ScPdZn [Cmcm, #63]
functional: SevenNet-0 (machine-learned potential)
average volume per atom: 17.4 A^3/atom